Calculated properties

| formula | symmetry | system | theory | result |
|---|---|---|---|---|
| Y$_2$CoAgSb$_2$ | R3m, No. 160 | - | PBEsol | shear modulus (Hill average) 48.20 GPa; Young's modulus (Hill average) 123.0 GPa; elastic constant C11 152.4 GPa; elastic constant C12 64.42 GPa |
| Ga$_2$Al$_2$N$_3$P | P3m1, No. 156 | silicon substituting for phosphorus, 1 out of 4 | PBEsol | density of states within about 0.4 eV of the Fermi level 0.094 states/eV per atom |